ScNi$_{2}$Cu$_{4}$ (space group I4/mmm) | r²SCAN+SOC | density of states within about 0.4 eV of the Fermi energy 0.641 states/eV per atom
Pd$_{3}$Sb$_{2}$S$_{2}$ (space group I2$_{1}$3) | MS1 | density of states within about 0.4 eV of the Fermi energy 0.261 states/eV per atom
Ti$_{2}$TaMn (space group P4/mmm) | PBEsol | density of states within about 0.4 eV of the Fermi energy 1.093 states/eV per atom
TiTa$_{2}$W$_{5}$ (space group I4/mmm), neutral W$_\text{Ti}$ center, 32-atom host supercell | HSE06 | density of states within about 0.4 eV of the Fermi energy 0.628 states/eV per atom
Ti$_{3}$NbCo$_{8}$ (space group Cm) | r²SCAN+SOC | density of states within about 0.4 eV of the Fermi energy 1.337 states/eV per atom
Zr$_{5}$C$_{2}$N$_{3}$ (space group I4/mmm) | PBEsol | density of states within about 0.4 eV of the Fermi energy 0.269 states/eV per atom
ZrW4O12 (space group I4/mmm) | r²SCAN | density of states within about 0.4 eV of the Fermi energy 0.261 states/eV per atom
W$_{5}$Ge$_{4}$Si$_{6}$ (space group I4mm), Mo$_\text{W}$ center (next to 4 Ge and 6 Si), 20% Mo doping | PBEsol | density of states within about 0.4 eV of the Fermi energy 0.185 states/eV per atom
Si$_{4}$GeSn$_{3}$ (space group Cmm2), neutral V$_\text{Sn}$ center (next to 2 Si and 2 Sn), 32-atom host supercell | rev-vdW-DF2 | density of states within about 0.4 eV of the Fermi energy 0.223 states/eV per atom
D022 NbPd$_{3}$, Re$_\text{Pd}$ center (site 1 of 2), 1 in every 27 substituted | r²SCAN+SOC | density of states within about 0.4 eV of the Fermi energy 0.525 states/eV per atom
MnSn$_{2}$SbO$_{8}$ (space group Cmmm) | r²SCAN | density of states within about 0.4 eV of the Fermi energy 0.084 states/eV per atom | degree of spin polarisation around E$_{F}$ 99.99 % | highest spin moment of any atom 3.475 μB
MgCrF$_{6}$ (space group P312), neutral V$_\text{F}$ center, 24-atom host supercell | PBEsol | density of states within about 0.4 eV of the Fermi energy 0.501 states/eV per atom | degree of spin polarisation around E$_{F}$ 100 % | M$_{tot}$ per cell 7 μB | highest spin moment of any atom 2.025 μB
CoAl$_{12}$ (space group Im$\bar{3}$) | OFR2 | density of states within about 0.4 eV of the Fermi energy 0.393 states/eV per atom
Co$_{2}$AlSi (space group Fm$\bar{3}$m), neutral Co$_\text{Al}$ center, 32-atom host supercell | HISS | density of states within about 0.4 eV of the Fermi energy 0.219 states/eV per atom | degree of spin polarisation around E$_{F}$ 21.93 % | M$_{tot}$ per cell 13.56 μB | highest spin moment of any atom 1.972 μB
CuMn$_{2}$Ge$_{2}$ (space group Pmma), neutral Cu$_\text{i}$ center, 30-atom host supercell | r²SCAN | density of states within about 0.4 eV of the Fermi energy 0.421 states/eV per atom | degree of spin polarisation around E$_{F}$ -6.56 % | M$_{tot}$ per cell 31.16 μB | highest spin moment of any atom 3.213 μB
AlB2-type MgB2 (space group P6/mmm), Ni substituting for Mg, 1 in 8 | r²SCAN | density of states within about 0.4 eV of the Fermi energy 0.218 states/eV per atom